First-principles data

Task: estimate the PBEsol+DMFT at 600 K with a fixed double counting result for HfCoSn (P$\bar{6}$2m, #189) (double counting: fixed, bands: pbesol, kelvin: 600).
Answer: magnetic ions' share of the states at the poorer edge of the gap by DMFT, taken as 0 if there is no gap or a wide band sets it 0.00 %

Task: estimate the PBEsol+DMFT at 600 K with a fixed double counting result for Co$_{2}$Pd$_{11}$In$_{3}$S$_{2}$ (I4/mmm, #139) (double counting: fixed, bands: pbesol, kelvin: 600).
Answer: magnetic ions' share of the states at the poorer edge of the gap by DMFT, taken as 0 if there is no gap or a wide band sets it 0.00 %